Simulation summary

[r2SCAN] AlGa5P4As2 in P3m1, #156: energy of formation = -0.35 eV/atom